Calculated properties

[r²SCAN] KTlZn2F6 (Fm-3m, cubic) (remark: doubtful): hole mass (harmonic mean over directions) = 1.457 m_e
[r²SCAN] Sc2SbO2 (I4/mmm, tetragonal): density of states within about 0.2 eV of the Fermi level = 0.113 states/eV per atom, Drude plasma energy (mean over directions) = 5.208 eV, Drude plasma energy (in the basal plane) = 6.371 eV, Drude plasma energy (along c) = 0.448 eV, resistivity times mean free path, ρλ (mean over directions) = 22.20 10⁻¹⁶ Ω m², resistivity times mean free path, ρλ (in the basal plane) = 14.84 10⁻¹⁶ Ω m²
[AM05] HfAl2Si (Cmcm, orthorhombic): density of states within about 0.2 eV of the Fermi level = 0.276 states/eV per atom
[r²SCAN] CsLiCu2Br4 (I222, orthorhombic): lattice constant a = 6.674 Å, lattice constant b = 8.467 Å, lattice constant c = 9.145 Å, density = 3.769 g/cm³, mean distance to the nearest neighbour = 2.478 Å, shortest distance from Li to its first shell of neighbours = 2.553 Å
[AM05] ZrWSn2S8 (C2/m, monoclinic): density of states within about 0.4 eV of the Fermi level = 0.385 states/eV per atom
[r²SCAN] MnHfO3 (R-3, rhombohedral), on the lattice of MnPtO3: largest spin moment on one atom = 4.269 μB
[optPBE-vdW] SrPdSi (P63/mmc, hexagonal): energy of formation = -0.67 eV/atom
[N12] ZnCdHg2SeS2Te (Pm, monoclinic): transverse speed of sound in a polycrystal = 1.612 km/s, elastic Debye temperature = 180.1 K